rhombohedral La8Bi3Te4Se in R-3m, rhombohedral, antimony-on-bismuth substitution, site fraction 1/6 by HSE06 => substitutional energy -0.55 eV
tetragonal Ag2PdCd in P4/mmm, tetragonal by PBEsol => volume 16.6 Å³/atom
trigonal Sc3NiGa3Si2 in P31m, trigonal, neutral nickel-on-silicon antisite defect, supercell of 27 atoms by r2SCAN => DOS near E_F (about ±0.4 eV) 0.374 states/eV per atom
tetragonal Co2ZrGe2 in I4/mmm, tetragonal, (100) facet, film thickness 3.8 Å by r2SCAN => work function Φ 4.44 eV
orthorhombic Zr8Fe3Pt in C222, orthorhombic by r2SCAN-L (remark: doubtful: it includes the strain energy of another functional's geometry) => formation energy -0.23 eV per atom
monoclinic Co3Ni5 in P2/m, monoclinic, neutral carbon at an interstitial site, in the nickel-rich limit, using a cell of 32 atoms by PET-OMat-S (machine-learned potential) => ΔE_f 0.75 eV
tetragonal MnHg7S8 in P-4m2, tetragonal, dopants far apart by WC => total spin magnetic moment of the cell 9.926 Bohr magnetons, max. atomic spin moment m_s 4.191 Bohr magnetons
GaAl6P4As3 in R3m, neutral As vacancy (site 1 of 3), 42-atom cell by PBEsol (remark: doubtful: the moment doesn't fit the electron count, so bands are partly filled on this k-mesh) => total spin magnetic moment of the cell 0.752 Bohr magnetons, max. atomic spin moment m_s 0.092 Bohr magnetons
tetragonal Ag2CuSn in P4/mmm, tetragonal, manganese-on-copper substitution, site fraction 1/8 by PBEsol => DOS near E_F (about ±0.4 eV) 0.314 states/eV per atom, spin polarisation of the electronic states near the Fermi level -6.64 %, total spin magnetic moment of the cell 4.043 Bohr magnetons, max. atomic spin moment m_s 3.656 Bohr magnetons
monoclinic LaZnGa3 in P21/m, monoclinic, (001) facet, film thickness 22.8 Å by PBEsol => average nearest-neighbor distance 2.629 angstrom, film thickness (nucleus to nucleus) 21.22 angstrom, smallest interatomic separation 2.440 angstrom
cubic barium fluosilicate (BaSiF6) in Fm-3m, cubic, (110) facet, film thickness 12.1 Å by r2SCAN+D4+SOC => CBM depth below vacuum 1.80 eV
trigonal NbW3Mo2C3 in P3m1, trigonal, neutral carbon self-interstitial, relative to the pure elements, supercell of 36 atoms by HSE06 (remark: doubtful: it includes the strain energy of another functional's geometry) => ΔE_f 0.90 eV